Calculated properties

| Compound | System | Functional | Effective coordination number of oxygen | Average bond length of O [Å] |
|---|---|---|---|---|
| layered hexagonal (held flat) Al0.75Sc0.25N with O on 6.25% of the anion sites and compensating vacancies on 2.08% of the cation sites | clamped to the wurtzite phase's (0001) plane at -1% biaxial strain, one quasi-random Al35Sc12N45O3 cell | r²SCAN+rVV10 | 2.3 | 1.822 |
| monoclinic (P21/c) Hf0.25Zr0.75O2 with Mg on 6.25% of the cation sites and compensating vacancies on 3.12% of the O sites | stress-free, one quasi-random Zr23Hf7Mg2O62 cell | r²SCAN+rVV10 | 3.4 | 2.131 |